Simulation summary

(01-12) facet of InF3, reaction In* + 3 F* + TMEDA(g) → In vacancy + InF3(TMEDA)(g) (TMEDA = tetramethylethylenediamine) at a top In atom (originally bonded to 6 F), A = 1.17 nm² per surface cell by HSE06-D3(BJ)//r2SCAN+rVV10 (remark: not checked against measurements) => net reaction energy per atom removed 2.55 eV
CaCu2Ge2 (calcium copper germanide) [I4/mmm, no. 139], at the r2SCAN equilibrium geometry by PBEsol + Boltzmann transport with a constant mean free path (remark: not checked against measurements) => orbital contribution to the transverse MR ratio (3-axis avg., B·λ = 100 T·nm) 0.66 %, orbital contribution to the transverse MR ratio (3-axis avg., B·λ = 1000 T·nm) 22 %, ordinary (orbital) longitudinal magnetoresistance averaged over three axes at a field–mean-free-path product of 100 T nm 0.22 %, ordinary (orbital) longitudinal magnetoresistance averaged over three axes at a field–mean-free-path product of 1000 T nm 8.1 %
substitutional Cl on the O site in amorphous In-Ga-O (In:Ga = 1:2), O site originally coordinated by two Ga (1.84, 1.88 Å) and one In (2.17 Å), Fermi level at the CBM, referenced to ½Cl2 and ½O2 by HISS (remark: a learned potential made the glass; not checked against measurements; one site in one model) => formation energy in charge state +1 2.65 eV
Al3Ni intermetallic [Pnma, no. 62] by HSE06 (remark: not checked against measurements) => product of bulk resistivity and electron mean free path for current along a, with constant mean free path 18.3 ×10⁻¹⁶ Ω m², b-axis ρ₀λ figure of merit in the constant-mean-free-path approximation 12.4 ×10⁻¹⁶ Ω m², resistivity–mean free path product for transport along c, constant-λ approximation 15.8 ×10⁻¹⁶ Ω m², (ρ₀λ)_avg, average over transport directions, constant mean free path 15.1 ×10⁻¹⁶ Ω m²
silicon dangling bond backed by one atom each of germanium, oxygen and silicon with added chlorine close to where HfO2/SiO2 meets Si0.5Ge0.5(001) strained to silicon, depth 0.6 Å in Si0.5Ge0.5 from interface 1, upper Si0.5Ge0.5(001)/SiO2 interface by r²SCAN (remark: one site in one model; shallow levels aren't counted; a lower structure may be missing) => charge state stable throughout the band gap of Si0.5Ge0.5 0.00 e
silicon–germanium neutral-atom pair in isolation, in the lowest electronic state located by scalar-relativistic r2SCAN => highest occupied molecular orbital energy at a separation of 1.1 Å -7.57 eV, highest occupied molecular orbital energy at a separation of 1.2 Å -7.25 eV, highest occupied molecular orbital energy at a separation of 1.3 Å -6.94 eV, highest occupied molecular orbital energy at a separation of 1.4 Å -6.64 eV, highest occupied molecular orbital energy at a separation of 1.5 Å -6.38 eV, highest occupied molecular orbital energy at a separation of 1.6 Å -6.15 eV
amorphous indium zinc oxide with an atomic In:Zn ratio of 1:3, Zn atom (with a share of the trapped electrons; neighbours O at 2.01, 2.05 and 2.05 Å; nearest metal Zn at 2.45 Å; 4.82 Å from the defect) at interstitial H (charge -1; as a hydroxyl; nearest metals Zn at 2.3 Å, Zn at 2.5 Å, Zn at 2.6 Å, In at 2.7 Å and Zn at 3.0 Å) by LAK on r2SCAN geometries (remark: such values missed their lab check; a learned potential made the glass; it may ionize in a larger cell; metals trap two of the electrons, and in HSE06 such forms are almost never as stable as charge +1) => electric quadrupole interaction constant C_Q(⁶⁷Zn) -11.4 MHz, electric field gradient asymmetry parameter 0.34
gallium-doped Hf0.5Zr0.5O2 in the polar Pca2_1 phase, Ga on 12.5% of cation sites with compensating V_O on 3.12% of O sites, zero pressure, one Hf14Zr14Ga4O62 SQS by r2SCAN+rVV10 => mean atomic charge of Ga from Bader analysis 2.00 e, mean atomic charge of Hf from Bader analysis 2.72 e, mean atomic charge of Zr from Bader analysis 2.68 e, mean atomic charge of O from Bader analysis -1.35 e
amorphous Al2O3 with 7.2 OH per nm², reaction O-H* + SiH3Cl → O-SiH3* + HCl, 1.11 nm² cell, gas at 10 Pa by transition-state theory on HSE06-D3(BJ)//r2SCAN+rVV10 (remark: r2SCAN+rVV10 missed its lab check on sticking probabilities; a higher saddle may lie on the way; includes a surface proton's move; one patch of a glass that a learned potential made; other bonds change too; the saddle may be that of another motion; the slab has a lower form) => log10 of the net rate per site in s⁻¹ at 150 °C, for this reaction in the absence of competing ones 3.5, log10 of the net rate per site in s⁻¹ at 250 °C, for this reaction in the absence of competing ones 2.9, log10 of the net rate per site in s⁻¹ at 350 °C, for this reaction in the absence of competing ones 2.4, log10 of the net rate per site in s⁻¹ at 450 °C, for this reaction in the absence of competing ones 2.1
amorphous HfO2 with 6.7 OH per nm², tetrakis(tert-butoxo)hafnium adsorbed on a full inhibitor layer of acetylacetone (enol) (bound by Hacac + OH* → C5H7O2* + H2O; 3.3 per nm²), less one molecule per cell,, 1.19 nm² cell, gas at 10 Pa by transition-state theory on HSE06-D3(BJ)//r2SCAN+rVV10 (remark: not checked against measurements; crowded by its periodic images; one patch of a glass that a learned potential made; with estimated vibrations) => base-10 logarithm of the equilibrium fractional coverage of the intact adsorbate at 250 °C, without reactions -8.6
gaseous HfCpF3, name: (cyclopentadienyl)trifluorohafnium by ωB97M-V without VV10//ωB97X-D3(BJ) => total dipole moment 3.57 D
single Ru adatom on suspended single-layer 1H-MoS2 containing one S vacancy in its upper face, at 2% biaxial tension, transition state for permeation through the layer by r2SCAN+rVV10 => z (mid-plane of the sheet = 0) -0.64 Å, QTAIM charge of Ru 0.12 e, Hirshfeld moment on Ru 0.65 μ_B, total spin moment of the cell 0 μ_B, nearest-neighbour Ru–Mo distance 2.18 Å, nearest-neighbour Ru–S distance 2.24 Å
BH3/Ru(10-15) by r2SCAN+rVV10//rev-vdW-DF2 (remark: the same calculation in rev-vdW-DF2 missed its lab check on binding energies) => G_ads (harmonic), 10 Pa, 200 °C -2.11 eV, G_ads (harmonic), 10 Pa, 300 °C -1.86 eV, G_ads (harmonic), 10 Pa, 400 °C -1.62 eV
perovskite SrSnO3, stress-free, space group Pnma, pseudocubic axes a ≤ b ≤ c by PBEsol on r2SCAN+rVV10 geometries (remark: this method missed its lab check) => aa component of the electronic dielectric tensor 4.43, ε∞ along b 4.45, c-axis electronic dielectric constant 4.45
MoBr4/Mo(110) by rev-vdW-DF2 (remark: this method missed its lab check on binding energies; some starts fell apart, so it may be short-lived) => G_ads (harmonic), 10 Pa, 200 °C -4.94 eV, G_ads (harmonic), 10 Pa, 300 °C -4.66 eV, G_ads (harmonic), 10 Pa, 400 °C -4.37 eV
dissociative (e,2e) reaction of gas-phase CoCl2 leading to neutral CoCl and the Cl⁺ ion by r2SCAN-D4//ωB97X-D3(BJ) (remark: not checked against measurements) => thermochemical reaction threshold ΔE(0 K) 17.37 eV